Computed values

- MnNiIrSn (Pmmm): DFT-PBEsol magnetic moment 1.01 μB per atom
- ordered Na<sub>2</sub>Se<sub>0.75</sub>S<sub>0.25</sub> (Pm-3m): HSE06@PBE computed band gap 3.06 eV
- HfSnO<sub>4</sub> (I-4m2), (110) plane strained biaxially by +0.8%: DFT-PBEsol lowest optical phonon at the zone centre (negative if imaginary) 124.6 cm⁻¹, mean lattice thermal conductivity at 300 K 18.57 W/(m K), lattice thermal conductivity across the c axis at 300 K 22.61 W/(m K), lattice thermal conductivity along the c axis at 300 K 10.49 W/(m K), mean lattice thermal conductivity at 300 K with a single isotope of each element 18.80 W/(m K)
- Ga<sub>2</sub>B<sub>4</sub>As<sub>3</sub>Bi<sub>3</sub> (P3m1): WC (remark: doubtful: it includes the strain energy of another functional's geometry) formation energy 0.34 eV per atom
- NiAu<sub>2</sub>Zn (P4/mmm): DFT-PBEsol density 14.96 g/cm³, mean distance to the nearest neighbour 2.711 Å, lattice constant a 3.917 Å, lattice constant c 3.749 Å, mean distance from the Au site to its 12 nearest neighbours 2.730 Å
- WFe<sub>3</sub>Si<sub>2</sub> (P4/mmm), uniaxial ε_[100] = +1.5%, ε<sub>⊥</sub> = 0: HSE12 (remark: without LO-TO splitting) highest zone-center phonon 463 cm⁻¹
- BeZn3Te4 (I-42m), +1% biaxial strain in the (001) plane: DFT-r2SCAN static dielectric constant 10.1
- ordered AgAlSeTe<sub>0.5</sub>S<sub>0.5</sub> (P1), pressurized to 6 GPa: mBEEF computed band gap 2.10 eV
- Ba<sub>2</sub>Au<sub>4</sub>ZnGaIn<sub>2</sub> (C222), +2% (001) biaxial strain, out-of-plane dimension fixed: DFT-PBEsol (remark: without LO-TO splitting) highest zone-center phonon 144 cm⁻¹
- CaScCu2Ga2 (P-3m1): DFT (LDA) density of states within about 0.2 eV of the Fermi level 0.453 states/eV per atom
- Cu2Ga2STe3 (C2), +2% biaxial strain in the (001) plane: DFT-PBEsol lowest optical phonon at the zone centre (negative if imaginary) 61.39 cm⁻¹
- Cu<sub>6</sub>TaVTe<sub>8</sub> (P-4m2): DFT-PBEsol (remark: doubtful) static dielectric constant 11.9
- chalcopyrite zinc tin nitride, +1% (001) biaxial strain, out-of-plane dimension fixed: M06-SX computed band gap 1.53 eV
- Ta4CoCuAl4 (Amm2): DFT-HSE06 volume 15.4 Å³ per atom
- Cs<sub>2</sub>LaBiSe<sub>4</sub> (P2/m): DFT-r2SCAN lowest optical phonon at the zone centre (negative if imaginary) 18.15 cm⁻¹, mean electronic relative permittivity 6.121, long-wavelength refractive index (mean over directions) 2.474
- MgPdGa (P-6m2): RPA@r2SCAN (remark: doubtful: it includes the strain energy of another functional's geometry) formation energy -0.57 eV per atom
- SrIrNiB2 (I-4m2): DFT-r2SCAN volume 14.9 Å³ per atom
- fct CoPt, uniaxial ε_[001] = +2%, ε<sub>⊥</sub> = 0: DFT-r2SCAN mean distance to the nearest neighbour 2.674 Å, shortest distance from Pt to its first shell of neighbours 2.674 Å, longest distance from Pt to its first shell of neighbours 2.682 Å
- TaRu<sub>2</sub>Ti (Fm-3m): DFT-r2SCAN density 11.87 g/cm³, mean distance to the nearest neighbour 2.695 Å, lattice constant a 6.224 Å, mean distance from the Ti site to its 8 nearest neighbours 2.695 Å
- AgZnSO<sub>4</sub>F (C2/c): CAM-B3LYP lowest optical phonon at the zone centre (negative if imaginary) 23.94 cm⁻¹
- CuInSn (P4<sub>2</sub>/mmc): r2SCAN+D3(BJ)-ATM density of states within about 0.2 eV of the Fermi level 0.307 states/eV per atom
- La4SeS3At4 (Cm): r2SCAN+D3(BJ) electron effective mass 1.40 electron masses
- ScZn3 (Pm-3m): rev-vdW-DF2 (remark: doubtful: it includes the strain energy of another functional's geometry) formation energy -0.28 eV per atom
- V4SiS8 (F-43m): DFT (LDA) computed band gap 0.00 eV